Calculated properties

Within HSE06, on the structure from r2SCANh, of the electrons alone, at long wavelengths, the barium calcium titanium oxide BaCa$_{3}$Ti$_{4}$O$_{12}$ (space group I4mm) is found to have a HSE06 refractive index of 2.112 and a Δn (HSE06) of 0.089.

sapphire (Al$_{2}$O$_{3}$) was studied in HSE06, on the structure from r2SCAN, of the electrons alone, at long wavelengths, where its HSE06 refractive index equals 1.745 and its Δn (HSE06) equals 0.008. In experiments on it, the refractive index is 1.769 (sapphire, at 589.3 nm, 293 K) and the size of the birefringence is 0.008 (corundum, single crystal, visible).

FeGeO$_{3}$ clinopyroxene (space group C2/c) was studied in HSE06, on the structure from r2SCAN+U, of the electrons alone, at long wavelengths, where its HSE06 refractive index equals 1.910 and its Δn (HSE06) equals 0.053.

Within HSE06, on the structure from r2SCANh, of the electrons alone, at long wavelengths, As$_{4}$BeCdSi$_{2}$ (space group I$\bar{4}$) is found to have a HSE06 refractive index of 3.174 and a Δn (HSE06) of 0.038.